DFT results

clean ruthenium (0001) surface, H2 adsorbed on a full inhibitor layer of ethanol (bound by EtOH → C2H5O* + ½ H2; 5.7 per nm²), 1.57 nm² surface unit cell | r²SCAN+rVV10 (remark: includes a rearrangement of the surface; the adsorbed molecule has a nearly broken bond) | nearest-neighbour distance from the molecule's H to surface Ru 1.68 angstrom | maximum H-H bond elongation in the molecule upon adsorption 31 % | sum of the Bader net atomic charges over the adsorbed molecule -0.10 e
hydroxylated monoclinic ZrO2(-111), with 4.5 bridging OH per nm², carrying the product of O-H* + Ru(EtCp)2 → O-Ru(EtCp)* + EtCpH, H2 adsorbed, 1.33 nm² surface unit cell | r²SCAN+rVV10 (remark: the precursor's own reaction is doubtful) | nearest-neighbour distance from the molecule's H to surface Ru 1.74 angstrom | maximum H-H bond elongation in the molecule upon adsorption 14 % | sum of the Bader net atomic charges over the adsorbed molecule -0.02 e